DFT results

Calculations on a surface O atom (bonded to 2 Ga, and to Al of the adsorbate; 0.4 Å above the adsorbate-free surface's top heavy atom) beside reacted AlCl3 (split into AlCl2 (on Ga and O) and Cl (on Ga)) on beta-Ga2O3 (010) (clean surface) (surface coverage 0.73 nm⁻²) with r²SCAN+rVV10 (remark: the surface is metastable, as it has a lower form; other products may be lower) yield a d_min(O–Ga) of 1.88 Å, a maximum O–Ga bond length of 1.92 Å and an O–Al bond length to the adsorbate of 1.80 Å.